Calculated properties

1. parallel-stacked bilayer GaSe (AbbA AbbA), biaxially strained by +2%, stacking written from the bottom layer up, anion sites capitalized: HSE06-D3(BJ) on r2SCAN+rVV10 geometries (remark: not checked against measurements; sensitive to the layer spacing, which this method didn't relax) relative stacking energy (AbbA BccB set to zero) 113.45 meV per unit cell
2. a bilayer of GaSe-type GaInTe2 (Te-Ga-In-Te from the bottom) midway between AbbA BccB and AbbA CaaC stacking, sites lettered from the bottom, anions in capitals: rev-vdW-DF2 (remark: not checked against measurements; sensitive to the choice of valence shells) relative stacking energy (AbbA BccB set to zero) 25.10 meV per unit cell, van der Waals gap (distance between facing atomic planes) 3.470 Å
3. a parallel bilayer of GaS in AbbA AbbA stacking, at +2% biaxial strain, sites lettered from the bottom, anions in capitals: HSE06-D3(BJ) on r2SCAN+rVV10 geometries (remark: not checked against measurements; sensitive to the layer spacing, which this method didn't relax) relative stacking energy (AbbA BccB set to zero) 96.08 meV per unit cell
4. bilayer of GaSe-type In2SeTe (Se-In-In-Te from the bottom) on GaSe-type In2SeTe (Te-In-In-Se from the bottom) midway between AbbA BccB and AbbA CaaC stacking, sites labeled bottom to top, uppercase for anions and lowercase for cations: DFT (LDA) (remark: not checked against measurements) relative stacking energy (AbbA BccB set to zero) 29.51 meV per unit cell, van der Waals gap (distance between facing atomic planes) 2.956 Å
5. a bilayer of GaSe-type GaInS2 (S-Ga-In-S from the bottom) with its upper layer shifted 7/12 of the cell's long diagonal from AbbA AbbA stacking, sites lettered from the bottom, anions in capitals, AbbA BccB is at 1/3: r2SCAN+rVV10 (remark: not checked against measurements) relative stacking energy (AbbA BccB set to zero) 11.24 meV per unit cell, van der Waals gap (distance between facing atomic planes) 3.173 Å, electrostatic potential of the top vacuum region relative to the bottom one -783.9 mV